H_i near the a-La₂O₃/a-SiO₂ interface, in amorphous La₂O₃, 1.6 Å away from interface 2, relaxed coordination 1 × La + 1 × O in charge state +1 and 3 × La in charge state -1 by TASK (remark: one site in one model; the same calculation in HSE06 missed its lab check) => (+1/-1) charge transition level above the VBM of amorphous La₂O₃ 2.62 eV
amorphous Ga-Zn oxide (Ga:Zn = 1:1), O atom (bonded to 1 Ga and 2 Zn at 1.82 to 1.95 Å) (the lower in coupling of 2 such), defect-free, quenched sample 6 by r²SCAN with semicore states (remark: such values missed their lab check; a learned potential made the glass) => ¹⁷O quadrupolar coupling constant C_Q 5.49 MHz
α-cristobalite SiO₂(101) with 4.9 Q³ silanols/nm², O atom (in C2H7NOSb; bonded to H and Sb; accepting an H bond from O) of the adsorbed product of the step O-Sb(NMe2)2* + H2O → O-Sb(NMe2)(OH)* + HNMe2 (earlier: Sb(NMe2)3 binds at O-H and loses NMe2 as HNMe2), at a coverage of 0.61/nm² by HSE06 ΔSCF on r²SCAN+rVV10 geometries (remark: its lab check passed, but had no case like this; the product may have lower forms; less sure, as electrons probably drifted into a level that the hole pulls down) => O 1s binding energy (referenced to the vacuum level of the adsorbate-free surface, calibrated to one measured line) 538.12 eV, O 1s core-level shift with respect to the substrate line 0.17 eV
HCl adsorbed at 4.1 nm⁻² on hydroxylated bixbyite Y₂O₃(111) bearing 3.1 bridge-bonded OH per nm², cell area 1.94 nm² by r²SCAN+rVV10 (remark: a rebuilt layer, which a real surface needn't reach) => ⟨q_Bader⟩ before modification, surface O sites taking up 1 added H -1.47 e, mean QTAIM (Bader) atomic charge of surface O in the modified surface, 1 added H attached -1.37 e, pre-modification average O–Y back-bond distance (bonds that remain unbroken) at surface O sites that bind 1 added H 2.229 Å, mean O–Y back-bond length after modification, intact back bonds of surface O bonded to 1 added H 2.396 Å
bare W(211), recoil ejection of W from the surface, kick along the outward normal to the W atom, which has 8 W-W bonds to the surface and is outermost, 0.98 nm² cell at 0 K by r²SCAN+rVV10 on r²SCAN geometries (remark: the same calculation in r2SCAN missed its lab check on differences between elements' cohesive energies; the free atom's calculated spin isn't the real one's) => energy cost of removing a neutral tungsten atom with all atomic positions fixed 9.97 eV
amorphous In-Zn mixed oxide with a molar In-to-Zn ratio of 1:3, O atom (bonded to 1 In and 2 Zn at 1.91 to 2.09 Å), no defects, quench #6 by r²SCAN with semicore states (remark: such values missed their lab check; a learned potential made the glass) => ¹⁷O quadrupolar coupling constant C_Q 5.14 MHz
gaseous SiCl2(OiPr), name: dichloro(isopropoxo)silicon by binary-encounter-Bethe (BEB) theory on G0W0 levels//ωB97X-D3(BJ) (remark: not checked against measurements) => total ionisation cross section σ_ion for 10 eV electrons 0.128 Å², total ionisation cross section σ_ion for 12 eV electrons 0.395 Å², total ionisation cross section σ_ion for 15 eV electrons 2.33 Å², total ionisation cross section σ_ion for 20 eV electrons 6.86 Å², total ionisation cross section σ_ion for 30 eV electrons 13.4 Å², total ionisation cross section σ_ion for 50 eV electrons 18.7 Å²
reconstructed hydroxylated tetragonal SrTiO₃(001) with SrO termination, μ2-OH bridging two Sr plus lattice OH, after adsorption of 6.6 HF/nm², cell area 1.21 nm² by r²SCAN+rVV10 (remark: a rebuilt layer, which a real surface needn't reach; from a provisional projection) => mean ICOHP for H-O pairs where the added H binds to 1 O -9.33 eV, mean H-O bond order (ICOBI) for added H bonded to 1 O 0.74
the gas-phase protolysis Sn(CH3)4 + PH3 → Sn(CH3)3(PH2) + CH4 by transition-state theory with Eckart tunneling on PW6B95-D3(BJ)//ωB97X-D3(BJ) (remark: the same calculation in ωB97M-V missed its lab check on rates) => log10 rate constant (cm3 molecule-1 s-1, 100 °C, high-P limit) -43.7, log10 rate constant (cm3 molecule-1 s-1, 200 °C, high-P limit) -37.3, log10 rate constant (cm3 molecule-1 s-1, 300 °C, high-P limit) -33.0, log10 rate constant (cm3 molecule-1 s-1, 400 °C, high-P limit) -29.9
corundum (aluminium oxide), C–Zn complex (CAl–ZnAl), charge -1, spin 1/2, about C1 symmetry, nucleus: Al with 6 O at 1.76 to 2.22 Å, 3.21 Å from the atom with the most spin by HSE06 (remark: the isotropic part lacks core polarization) => ²⁷Al Fermi contact coupling A_iso 12.5 MHz, ²⁷Al anisotropic hyperfine constant b (A∥ = a + 2b) 1.30 MHz
unmodified titanium (0001), ordered monolayer of the amine C10H6F17N (R-NH2 → RNH2*, R = 1H,1H,2H,2H-perfluorodecyl), 2.69 molecules/nm², 1 per cell by optB88-vdW on rev-vdW-DF2 geometries (remark: not checked against measurements; r2SCAN+rVV10's magnetism here may be an artefact; without spin, though the layer may be magnetic) => average reaction energy per adsorbate (uncoated surface and gas as reference, negative = favourable) -2.35 eV
interstitial H in amorphous In-Si-Zn oxide (In:Si:Zn = 3:1:2), charge -1, as a hydroxyl whose O is bonded to Zn at 2.03 Å, Zn at 2.05 Å, In at 2.26 Å, with the next O 1.58 Å from H by r²SCAN (remark: a learned potential made the glass; this method's wavenumbers just missed their lab check) => harmonic ν(O-H) 2508 cm-1, oxygen–hydrogen bond length 1.028 Å, Bader charge of the hydrogen atom 0.62 e
amorphous Ga-Zn mixed oxide with a molar Ga-to-Zn ratio of 1:2, Zn atom (neighbours O at 1.94, 1.96, 2.05 and 2.14 Å; nearest metal Ga at 2.89 Å; 5.11 Å from the defect) at an O vacancy with one H 2.9 Å away (charge 0; as H on metal; the missing O was bonded to 1 Ga and 3 Zn; the metals nearest to the vacant site are Zn at 1.7 Å, Zn at 1.9 Å, Ga at 3.4 Å, Zn at 3.4 Å and Ga at 3.6 Å) by HSE06 on r²SCAN geometries (remark: a learned potential made the glass; this form is never the stable one in HSE06) => s-orbital spin population in the atom's PAW sphere 0.002 electrons, p spin population ρ_p inside the atom's PAW sphere 0.001 electrons, n_d↑ − n_d↓ in the atom's PAW sphere 0.000 electrons
clean GaN(10-10), reaction PH3(g) → PH2* + H* (dissociative adsorption; PH2 goes to the Ga atom and H to the N atom) at two bonded surface atoms (bare Ga and bare N), 1.32 nm² cell by r²SCAN+rVV10 => R(P-Ga) in the transition-state geometry, new bond 2.40 Å, R(H-N) in the transition-state geometry, new bond 1.65 Å, TS bond length of the P–H bond that is cleaved 1.54 Å, lower bound on the TS imaginary frequency 1063 cm-1
β-Si3N4(10-10) with 4.5 NH2 and 4.5 NH per nm², etch step (*N)SiF3 + HF(g) → *NH + SiF4(g) (HF breaking the last Si-N back bond, with a neighbouring group of the surface as the proton's relay; once the site has reacted with 2 HF; the site also has a dative bond to *NH2), 1.32 nm² cell by r²SCAN+rVV10 => product-state N-H distance, shorter of the two newly formed bonds 1.01 Å, equilibrium length of the longer new N-H bond in the product 1.02 Å
the reaction CH2OH* → CH2* + OH* on Si-terminated ZrSi2(021) (axes c < a < b) by rev-vdW-DF2 (remark: not checked against measurements) => reaction energy E_rxn, non-interacting separate adsorbates -1.25 eV